First-principles data

## CuAl2 (copper dialuminide) (I4/mcm), unsupported Ø 1 nm nanowire with [100] axial orientation, made, 33 atoms per repeat, as Al22Cu11
r2SCAN results
remark: this method missed its lab check on elements' work functions; partly reconstructed from the ideal cut
work function Φ: 4.50 eV

## the gas-phase reaction PEt3 + NH3 → PEt2(NH2) + C2H6
CCSD(T)//PBE0-D3(BJ) results
remark: not checked against measurements
reaction enthalpy ΔHr at T = 298 K: -17.4 kJ mol⁻¹